Pb4Sn2S2Te3Se [Cm] by PBEsol → alloy formation enthalpy from the P3m1 parent compounds Pb₂SnSTe₂ and Pb₂SnSSe₂ 6.983 meV/atom